Calculated properties

In2NbSbO8 (Cm); r2SCAN; formation enthalpy: -2.02 eV atom⁻¹
tetragonal In2Pt8Te (P4/mmm, No. 123); PBE (remark: doubtful: it includes the strain energy of another functional's geometry); formation enthalpy: -0.28 eV atom⁻¹
rhombohedral BaClHfSi (R3m, No. 160); PBE; formation enthalpy: -0.74 eV atom⁻¹
cubic CsF3Mo (Pm-3m, No. 221); PBEsol; formation enthalpy: -1.79 eV atom⁻¹